Calculations on the reaction Ta-N + CH3OH → Ta-OCH3 + H-N of one molecule with one Ta-N bond in amorphous Ta3N5 (at one 2.11 Å bond picked for a low transition state, with the attacked Ta bonded to 6 N, and the leaving N to 4 Ta at angles of 95°, 119° and 148° to the bond, before the molecule comes) with r2SCAN+rVV10 (remark: a learned potential made the glass) yield a Bader charge of the attacked Ta of 2.60 e and a Bader charge of the leaving N of -1.47 e.